DFT results

1. CH2C(OH)CHCO adsorbed on Ru(0001): rev-vdW-DF2 zero-point energy change on adsorption 0.03 eV, net Bader charge on the adsorbate -0.78 e, work function change on adsorption (one adsorbate per 1.02 nm²) -0.60 eV, highest harmonic wavenumber of the adsorbate 3515 cm-1
2. adsorbed MoO<sub>2</sub>F<sub>2</sub> on Mo(321): rev-vdW-DF2 (remark: some starts fell apart, so it may be short-lived) zero-point energy change on adsorption 0 eV, net Bader charge on the adsorbate -2.27 e, work function change on adsorption (one adsorbate per 1.11 nm²) 0.22 eV, highest harmonic wavenumber of the adsorbate 530 cm-1
3. adsorbed SiH<sub>3</sub>F on Si-terminated tetragonal MoSi<sub>2</sub>(112): rev-vdW-DF2 zero-point energy change on adsorption 0.02 eV, net Bader charge on the adsorbate -0.05 e, work function change on adsorption (one adsorbate per 1.24 nm²) 0.32 eV, highest harmonic wavenumber of the adsorbate 2179 cm-1
4. adsorbed CH<sub>3</sub>C(CH<sub>2</sub>)CH<sub>3</sub> on W(110): rev-vdW-DF2 zero-point energy change on adsorption -0.07 eV, net Bader charge on the adsorbate -0.74 e, work function change on adsorption (one adsorbate per 1.14 nm²) -0.57 eV, highest harmonic wavenumber of the adsorbate 3004 cm-1
5. CpH on Rh(211): rev-vdW-DF2 zero-point energy change on adsorption 0.03 eV, net Bader charge on the adsorbate -0.05 e, work function change on adsorption (one adsorbate per 1.07 nm²) -0.69 eV, highest harmonic wavenumber of the adsorbate 3103 cm-1
6. CO<sub>2</sub> adsorbed on the (010) surface of NiSi with mixed Ni/Si termination (lattice parameters b < a < c): rev-vdW-DF2 zero-point energy change on adsorption 0 eV, net Bader charge on the adsorbate -1.45 e, work function change on adsorption (one adsorbate per 1.16 nm²) 0.59 eV, highest harmonic wavenumber of the adsorbate 1707 cm-1